Computed values

| formula | space group | system | expt. | theory | energy of formation [eV per atom] |
|---|---|---|---|---|---|
| Lu$_{2}$Bi$_{3}$ | P4/nmm, tetragonal | - | - | r2SCAN+rVV10 | -0.61 |
| Ti4CrC5 | I4/m | - | - | DFT-r2SCAN | -0.74 |
| FeNi2Au | P-1 | - | - | DFT-r2SCAN | -0.06 |
| Co3TiS5 | P-6m2 | - | - | r2SCAN+rVV10 | -0.67 |
| Ni3RuSb3 | P21/c | - | - | r2SCAN+rVV10 | -0.20 |
| Sr$_{2}$Y$_{2}$Se$_{5}$ | C2/m, monoclinic | - | - | DFT-r2SCAN | -2.28 |
| NiPd$_{6}$InTe | I4/mmm, tetragonal | - | - | DFT-PBEsol | -0.30 |
| NbInSn | P2/m, monoclinic | non-spin-polarized | - | DFT-r2SCAN | 0.04 |
| Ga(C2N3)(CN2) | Pnma | - | - | r2SCAN+rVV10 | 0.16 |
| Mg$_{3}$O$_{2}$(SeO$_{3}$) | P2/c, monoclinic | - | - | r2SCAN+rVV10 | -2.30 |
| Sc(AsF$_{6}$)F$_{2}$ | C2/m, monoclinic | - | - | r2SCAN+rVV10 | -3.06 |
| ScAs$_{3}$S$_{6}$ | C2/m, monoclinic | - | - | r2SCAN+rVV10 | -0.60 |
| ordered CsCuTe$_{3.5}$Se$_{0.5}$ | P2$_{1}$, monoclinic | - | - | r2SCAN+rVV10 | -0.44 |
| PdGeTeO6 | P312 | - | - | DFT-r2SCAN | -1.12 |
| Ni$_{2}$Mo$_{3}$O$_{8}$ | P6$_{3}$mc, hexagonal | - | - | DFT-r2SCAN | -1.82 |
| Hf$_{2}$V$_{5}$Ni$_{3}$ | Pmma, orthorhombic | - | - | DFT-r2SCAN | -0.20 |
| Co$_{4}$Zn | I4/m, tetragonal | - | - | DFT-r2SCAN | 0.04 |
| Mo$_{3}$C$_{2}$ | P-3m1, trigonal | - | Mo3C2 (phase not stated): formation enthalpy = -64 kJ/mol | DFT-r2SCAN | 0.00 |
| Al$_{2}$ZrO$_{5}$ | P-1, triclinic | - | - | DFT-r2SCAN | -3.35 |
| BaLaO$_{2}$ | R-3m, rhombohedral | - | - | DFT-r2SCAN | -2.96 |
| ZrOSe | Pnma, orthorhombic | - | - | r2SCAN+rVV10 | -2.58 |
| calcio-olivine (Ca$_{2}$SiO$_{4}$) | - | - | formation enthalpy = -554 kcal/mol, or -3.432 eV/atom (γ, 298 K) | DFT-r2SCAN | -3.33 |
| TiV | Pm-3m, cubic | - | - | DFT-PBEsol | 0.12 |
| Cu5InO4 | C2/c | - | - | DFT-r2SCAN | -0.76 |
| Y$_{2}$PtGe | P2$_{1}$/m, monoclinic | - | - | DFT-r2SCAN | -1.20 |
| Mg3TiSe5 | P21/m | - | - | r2SCAN+rVV10 | -1.39 |
| MgBeH$_{4}$ | Pnma, orthorhombic | - | - | DFT-r2SCAN | -0.17 |
| Rh$_{4}$Zn$_{3}$Si | R-3m, rhombohedral | - | - | DFT-r2SCAN | -0.66 |
| MnV$_{4}$O$_{5}$ | C2/m, monoclinic | - | - | r2SCAN+U | -2.09 |
| Y$_{4}$MnFe$_{2}$GaO$_{12}$ | P2$_{1}$/c, monoclinic | - | - | DFT-r2SCAN | -2.90 |
| Mg5In2S8 | P-3m1 | - | - | r2SCAN+rVV10 | -1.37 |
| Y$_{4}$CoSi$_{2}$ | P2$_{1}$, monoclinic | - | - | DFT-r2SCAN | -0.59 |